| Formula | Symmetry | Case | Theory | Remark | ³³S hfcc a_iso [MHz] | Anisotropic ³³S hyperfine parameter b (A∥ = a + 2b) [MHz] |
|---|---|---|---|---|---|---|
| wurtzite aluminum nitride | #186 | defect pair of sulfur incorporated on the nitrogen sublattice and a vacant aluminum site, charge -1, spin 1/2, about C1 symmetry, nucleus: S with 3 Al at 2.21 to 2.24 Å, part of the defect, 3.0 Å from the atom with the most spin | HSE | the isotropic part lacks core polarization | 24.3 | 4.40 |